Simulation summary

Crystal  Symmetry  Case  Functional  Remark  Result
amorphous phase of In-Ga-Zn-O with 2:1:1 cation stoichiometry  -  O atom (bonded to 3 In and 1 Zn; 2.86 Å from the defect) at an O vacancy with one H 2.9 Å away (charge -1; as H on metal; the missing O was bonded to 2 In, 1 Ga and 1 Zn; the metals nearest to the vacant site are Ga at 1.6 Å, In at 1.9 Å, Zn at 2.3 Å, In at 2.3 Å and Zn at 3.0 Å)  LAK on r2SCAN geometries  such values missed their lab check; a learned potential made the glass; it may ionize in a larger cell; metals trap two of the electrons, and in HSE06 such forms are almost never as stable as charge +1  nuclear quadrupole coupling constant C_Q of ¹⁷O -2.73 MHz
SiHCl3 adsorbed on Si-terminated MnP-type RhSi(011) (axes b < a < c) precovered with 3.8 PF3 per nm²  -  A = 1.58 nm²  rev-vdW-DF2  this method missed its lab check on clean surfaces  E_ads (negative if bound) -0.39 eV
m-hafnium oxide  -  complex formed by a Sr dopant on a Hf site and a missing O atom, O site, CN = 3 (Hf), d_avg = 2.08 Å, M = 0 μB (q = +2), 1 μB (q = +1), metastable at q = +1  DD-r2SCAN  one charge is never the lowest (negative U); from an extrapolated curve; such barriers missed their lab check, and real ones can be far lower  classical barrier for electron capture at charge state +2 (configuration-coordinate diagram) 0.23 eV
Si on Ga's site near the interface of SiO2 on the polar faces of GaN  -  3.3 Å into the GaN from interface 1, the Ga face, (0001), of GaN against SiO2, at a site bonded to 4 N  HISS  one site in one model; one charge is only metastable; the same calculation in HSE06 missed its lab check  energy of the 0/-1 transition level relative to the valence-band edge of GaN 4.17 eV
gas-phase dissociative ionization e⁻ + CoCp(py) → CoCp⁺ + pyridine + 2 e⁻  -  py: pyridine  r2SCAN-D4//ωB97X-D3(BJ)  not checked against measurements  thermodynamic energy threshold E_thr at 0 K 8.54 eV
orthorhombic palladium monosilicide (PdSi)  Pnma  free-standing 1.21 nm thick (010) film, number of atomic layers N = 7  RPBE on rescaled r2SCAN geometries  this method missed its lab check on elements' work functions  Φ 4.52 eV
RhAl (CsCl prototype), Σ5 (310)[001] symmetric tilt GB, Mg on Rh site  -  area per solute atom of 0.84 nm²  r²SCAN  not checked against measurements  solute-induced change in the work of separation per solute atom in the Rice-Wang model, lowest-energy site on either fracture surface (negative = embrittling) -2.20 eV; change in ideal work of separation per area, solute in its most stable free-surface site on either side -0.42 J/m2; fracture-surface segregation energy, lowest over the sites of both surfaces, relative to substitutional solute in bulk RhAl (negative = attractive) -3.86 eV
SiH₄* → SiH₃* + H* on tetragonal MoSi₂(112), Si-terminated, 9.7 CO nm⁻² precoverage  -  A = 1.24 nm²  harmonic transition-state theory on rev-vdW-DF2  this method missed its lab check on clean surfaces' barriers; the layer has a lower arrangement that the search missed; the surface itself rearranges; may include a further rebuilding of the surface  log10 of the reactive sticking probability at 300 °C, assuming no blocking by the layer -26.5
pristine Rh(111)  -  Cl atom (bonded to Mo, and to Rh of the surface; one of 2 alike) of intact adsorbed MoOCl4, at a coverage of 1.01/nm²  r2SCAN ΔSCF on r2SCAN+rVV10 geometries  its lab check passed, but had no case like this; at best metastable, as a reacted form is lower  Cl 2p3/2 core-level binding energy relative to E_F (calibrated against one experimental peak) 198.23 eV
alpha-quartz silica  -  complex formed by a F dopant on an O site and a Mg dopant on a Si site, spin-polarized, total moment 1 μB at charge state +2 and 0 μB at charge state +1  HSE06  it has rearranged away from the named sites  (2+/+) CTL above the VBM 0.51 eV; (2+/+) CTL below the CBM 7.31 eV
Si(001) with an overlayer of Si₃N₄  -  N atom (bonded to 3 Si at 1.74 to 1.78 Å; 4.3 Å from the defect's centre; 4.5 Å into the amorphous Si3N4 from the interface) at an N vacancy (charge +1; 1.6 Å into the amorphous Si3N4 from the interface) in a stack  HSE06 ΔSCF  atoms' shifts narrowly missed their lab check; one small model of the interface  N 1s chemical shift relative to the same atom in the absence of the defect 0.26 eV
Si2N2O  -  recoiling Si atom, sinoite structure, axes c < b < a, bonded to 3 N and 1 O, 200-atom cell at 0 K, kicked along [0.15 0.22 -1], 48° from pointing at a bonded neighbour, on a line that passes 0.8 Å from the N atom 3.1 Å ahead, one trajectory after a recoil of 61.6 eV  r²SCAN  not checked against measurements  maximum potential energy along the trajectory relative to the perfect crystal 48.67 eV
isolated slab with 4 metal-atom layers built from bulk non-polar Pbcn ZrO₂ in the (110) orientation  -  hkl in the 5.0 × 5.6 × 5.2 Å cell setting, 3 H₂O/39 Å² adsorbed on each face  r2SCAN+rVV10  this method missed its lab check; the Pbcn crystal isn't quite a minimum; the bare film is only metastable; it may have no barrier to the lower form; only metastable  E_ads per H₂O on the clean slab (negative if exothermic) -1.603 eV
zircon-type hafnium silicate  -  complex formed by an Al dopant on a Si site and a H interstitial defect, charge -1, spin 1/2, about C1 symmetry, nucleus: Si with 4 O at 1.63 to 1.64 Å, 1.95 Å from the atom with the most spin  HSE06  this charge is never the stable one  atomic spin population (Voronoi partitioning) 0.003 electrons; PAW-sphere s spin population of the atom -0.003 electrons; p-projected spin magnetization within the atom's PAW sphere -0.003 electrons; integrated d spin density inside the atomic PAW sphere 0.004 electrons
cubic carbon (C)  Fd3̄m  Mo substitutional, charge -1, spin 1/2, about D2d symmetry, nucleus: Mo with 12 C at 1.86 to 2.59 Å, part of the defect and with the most spin  r2SCAN on HSE06 geometries  transition-metal guests' couplings missed their lab check; the orbital term is left out, and may be large  A_iso(⁹⁵Mo) 37.3 MHz; molybdenum-95 axial hyperfine coupling b (A∥ = a + 2b) -19.9 MHz
B1 magnesium oxide  -  complex formed by a N dopant on an O site and a missing O atom, charge 0, spin 1/2, about C2v symmetry, nucleus: O with 6 Mg at 2.06 to 2.14 Å, 3.68 Å from the atom with the most spin, mean of 4 alike  PBEsol on HSE06 geometries  -  isotropic hyperfine parameter a for ¹⁷O -8.10 MHz; anisotropic part b of the ¹⁷O hyperfine interaction (A∥ = a_iso + 2b) -1.86 MHz; ¹⁷O quadrupole coupling constant 0.69 MHz; atomic spin population (Voronoi partitioning) 0.013 electrons